DFT results

Within SCAN, MoCrO4 [Cmmm] (remark: doubtful: the cell's symmetry or starting geometry may have kept it from a lower structure) is found to have a calculated band gap of 0.00 eV.
Within GGA-PBE, Pt2Co2SiGe [P-6m2, No. 187] (remark: doubtful) is found to have a volume of 13.6 Å³ per atom.
Within SevenNet-l3i5+D3(BJ) (machine-learned potential), Cd3Mg3S4Se2 [Cm, No. 8] (+1.12% shear, axes [010] and [001]) is found to have an energy relative to the unstrained cell of 0.250 meV/atom and a shear stress of 0.364 GPa.
Fe3Co [P4/mmm] was studied in GGA-PBEsol, where its net moment equals 2.26 μB per atom. In experiments on Fe3Co (phase not stated), the saturation moment per atom is 2.5 μB (approximate peak value of Fe-Co alloys near this composition).
NiCoHfSi2 [F222, No. 22] (atomic ordering with I-4m2 symmetry) was studied in GGA-PBEsol, where its lattice constant a equals 5.204 Å, its lattice constant b equals 5.206 Å, its lattice constant c equals 9.652 Å, its density equals 8.948 g/cm³ and its mean distance to the nearest neighbour equals 2.356 Å.
Within LDA, AlInSc3N5 [R3m, No. 160] ((0001) in-plane biaxial strain of +3.6%) is found to have a lattice constant a of 3.232 Å, a lattice constant c of 37.04 Å, a density of 5.153 g/cm³, a mean distance to the nearest neighbour of 2.220 Å, a shortest distance from N to its first shell of neighbours of 2.169 Å and a longest distance from N to its first shell of neighbours of 2.302 Å.
Within LDA, IrCuBaAs2 [I-4m2, No. 119] is found to have a volume of 20.3 Å³ per atom.
ordered BeI1.25Br0.75 [P1, No. 1] was studied in r2SCAN+D3(BJ), where its lattice constant a equals 6.921 Å, its lattice constant b equals 6.944 Å, its lattice constant c equals 8.333 Å, its density equals 3.933 g/cm³, its mean distance to the nearest neighbour equals 2.287 Å and its shortest distance from Br to its first shell of neighbours equals 2.192 Å.